DFT results

hybrid DFT (HSE06) gives AlSr (space group No. 63) an electronic density of states near the Fermi level (within about 0.4 eV) of 0.615 states/eV per atom.
BEEF-vdW gives Ir_{Au} in Au2Nb3 (space group No. 139) (dopant: Ir, 25%) an electronic density of states near the Fermi level (within about 0.4 eV) of 0.765 states/eV per atom.
DFT (r2SCAN) predicts that La_{Ba} in Al4Ga3Ba (space group No. 123) (substituted fraction x = 1/4) has a substitution energy of -0.23 eV.
HSEsol gives Ru_{Cu} (q = 0) (site 1 of 8) in Al3Cu8Ru (space group No. 156) (calculated in a cell of 36 atoms) an electronic density of states near the Fermi level (within about 0.4 eV) of 0.289 states/eV per atom.
hybrid DFT (HSE06) gives Al_{Pt} in PtTa (space group No. 51) (substituted fraction x = 1/16) (remark: doubtful: it includes the strain energy of another functional's geometry) a substitution energy of 0.87 eV.
DFT (r2SCAN) predicts that WNbTiO8 (space group No. 38) has an electronic density of states near the Fermi level (within about 0.4 eV) of 0.251 states/eV per atom, a DOS spin polarization near E_F of -53.93 % and a largest atomic spin magnetic moment of 0.571 Bohr magnetons.
hybrid DFT (HSE06) predicts that W3Mg4TeO16 (space group No. 5) has an average distance d_avg from W to the 6 nearest atoms of 1.941 Å and an average distance d_avg from Te to the 6 nearest atoms of 1.927 Å.
r²SCAN+rVV10 gives V4CP2N (space group No. 164) an electronic density of states near the Fermi level (within about 0.4 eV) of 0.593 states/eV per atom.
hybrid DFT (HSE06) predicts that S_{P} (next to 2 Ga and 2 In) in ordered In0.5Ga0.25Al0.25P (space group No. 38) (substituted fraction x = 1/24) (remark: doubtful: it includes the strain energy of another functional's geometry) has a substitution energy of 0.73 eV.
BEEF-vdW gives V_{Zn} (q = 0) in Zn2AgZr3 (space group No. 123) (calculated in a cell of 24 atoms) an electronic density of states near the Fermi level (within about 0.4 eV) of 0.870 states/eV per atom.
hybrid DFT (HSE06) predicts that W2SrO6 (space group No. 12) has an a-axis length of 5.075 Å, a length of lattice vector b of 8.804 Å and a c-axis length of 5.649 Å.
PET-OMAD-S (machine-learned potential) predicts that Au3ZnPt4 (space group No. 42) has a formation energy from the elements of -0.07 eV per atom.
DFT (r2SCAN) gives Ti2Rh6B (space group Fm-3m) an electronic density of states near the Fermi level (within about 0.4 eV) of 0.528 states/eV per atom.
DFT (r2SCAN) gives CoIr2Sc3 (10-10) (space group No. 164) (7.7 Å thick) (remark: doubtful) a vacuum work function of 3.35 eV.
hybrid DFT (HSE06) predicts that a neutral Al vacancy (site 1 of 2) in Ga4Al3As7 (space group C2) (28-atom cell) has a calculated maximum bandgap in the neighbourhood of the Fermi energy of 1.468 eV and a calculated occupied-unoccupied gap of 0.000 eV.
HSE03 predicts that Pt2BaSb2 (110) (space group No. 12) (14.3 Å thick) (remark: doubtful: it includes the strain energy of another functional's geometry) has an E_surf of 0.58 J m-2.
DFT (LDA) gives Al3Ni5 (space group No. 65) a mean atomic volume of 11.0 Å^3/atom.
DFT (r2SCAN) gives a (100) film of Cu5NiPt4 (ca. 13 Å thick, in the ordered crystal's own setting) an electronic density of states near the Fermi level (within about 0.2 eV) of 0.547 states/eV per atom, a DOS spin polarization near E_F of -24.75 % and a largest atomic spin magnetic moment of 1.009 Bohr magnetons.
r²SCAN+SOC predicts that BiRuAs (010) (space group No. 14) (9.7 Å thick) (remark: doubtful: it includes the strain energy of another functional's geometry) has an E_surf of 0.89 J m-2.
DFT (r2SCAN) predicts that GaIn2Sb3 (010) (space group No. 44) (20.3 Å thick) has an EA of 4.16 eV.
r²SCAN+D3(BJ) predicts that ZnP2 (010) (space group No. 33) (10.2 Å thick) has an E_surf of 1.44 J m-2.
vdW-DF2 predicts that Zr_{Ta} in 1T-TaS2 (dopant: Zr, 11.1%) has an electronic density of states near the Fermi level (within about 0.4 eV) of 0.556 states/eV per atom.
hybrid DFT (HSE06) predicts that S substituting for O in SrSiO3 (space group Pm-3m) (1 in 24) has a calculated maximum bandgap in the neighbourhood of the Fermi energy of 4.011 eV and a calculated occupied-unoccupied gap of 4.011 eV.
DFT-PBEsol predicts that Co4Ni (space group Immm) has a mean atomic volume of 10.4 Å^3/atom.